Calculated properties

Task: estimate the r2SCAN+U result for PuSb4O12 (Im-3).
Answer: average Bader charge of Pu 2.48 e, average Bader charge of Sb 3.16 e and average Bader charge of O -1.26 e